{"compound": "Y2O3", "space_group": "R-3c", "method": "r²SCAN", "modulus of elasticity in shear [GPa]": 67, "tensile modulus [GPa]": 174, "experiment": "Y2O3 (Ia-3): shear modulus = 67 GPa; Y2O3 (cubic, Ia-3): Young's modulus = 173 GPa"}
{"compound": "lanthanum scandium oxide La2Sc2O", "space_group": "P4/mmm, #123", "method": "r²SCAN", "bulk elastic modulus [GPa]": 61}
{"compound": "ZnRhB4C16N16", "space_group": "C2/m, #12", "method": "r²SCAN+rVV10", "remark": "the magnetic order is undecided", "magnetization M [Bohr magnetons per atom]": 0.03}
{"compound": "intermetallic NbZn2Al", "space_group": "P4/mmm, #123", "method": "r²SCAN", "bulk elastic modulus [GPa]": 137}
{"compound": "Gd2Co7-type La2Co7", "method": "r²SCAN", "maximum on-site magnetic moment [Bohr magnetons]": 1.88, "saturation magnetic polarisation Js [T]": 0.81, "Fermi-level spin polarization magnitude [%]": 69, "energy by which FM order is favored over the best competing order [meV per magnetic atom]": 13, "experiment": "La2Co7 (P63/mmc): saturation moment per atom = 0.733 μB"}
{"compound": "lithium magnesium vanadium oxide LiMgVO4", "space_group": "Cmcm, #63", "method": "r²SCAN", "bulk elastic modulus [GPa]": 104}
{"compound": "lanthanum bismuth oxide La4Bi2O9", "space_group": "P1, #1", "method": "HSE", "theoretical min. direct gap [eV]": 3.83, "theoretical band gap with SOC [eV]": 3.47}
{"compound": "PbAs2O6", "space_group": "P-31m, #162", "method": "r²SCAN+rVV10", "conduction-band effective mass [m₀]": 0.39}